Simulation summary

We ran PBEsol on HSE06 geometries on the vacancy–Ga complex (V_{Al}–Ga_{Al}) in alpha-Al2O3 (R-3c) (q = 0, S = 3/2, approximately C1 symmetry) (remark: a state with opposed spins is lower; the ground state is unsure) and found that its total aluminum spin population is -0.01 electrons, its total gallium spin population is 0.00 electrons and its total oxygen spin population is 3.01 electrons.

When Al on Ge's site next to Hf on Ge's site in α-quartz GeO2 (P3121) (charge 0, spin 1/2, about C1 symmetry) is calculated with DD-PBE0 on HSE06 geometries (remark: HSE06, which gave the structure, may spread the hole too far), the total aluminum spin population is -0.01 electrons, the total germanium spin population is 0.00 electrons, the total hafnium spin population is -0.01 electrons and the total oxygen spin population is 1.02 electrons.

We ran DD-PBE0 on HSE06 geometries on the Hf–Ga complex (Hf_{Al}–Ga_{Al}) in AlN (q = 0, S = 1/2, approximately C1 symmetry) and found that its total aluminum spin population is 0.34 electrons, its total gallium spin population is 0.01 electrons, its total hafnium spin population is 0.32 electrons and its total nitrogen spin population is 0.32 electrons.